formula & system & method & d(Zn–Se) for the bond to the leaving group [Å] \\
\hline
intermediate that forms as H3PO4 cleaves the Zn–Se bond of an aqueous Zn(OH)(H2O)2-SeH cluster representing ZnSe & 3 further explicit waters, etchant at 1 mol/L, a path on which the metal first binds the new group; at this point: with the bond whole and a new group other than water on the metal & B3LYP-D4/C-PCM & 2.401 \\